r2SCAN run on silicon carbide [P63mc], N on Si's site at the C core of the basal 90° Shockley partial, 4H polytype, Burgers vector 1/3⟨1-100⟩, line along ⟨11-20⟩, glide plane (0001), core structure: glide set, with the double-period reconstruction, one defect per 12.3 Å of line (remark: this method missed its lab check in Si) finished: binding energy to the dislocation (positive = attractive) for a mid-gap Fermi level, charge state 0 at the core and +1 in the bulk = 1.88 eV, Eb to the dislocation (q = +1, Eb > 0 attractive) = 1.68 eV, Eb to the dislocation (q = 0, Eb > 0 attractive) = 1.91 eV, Eb to the dislocation (q = -1, Eb > 0 attractive) = 1.97 eV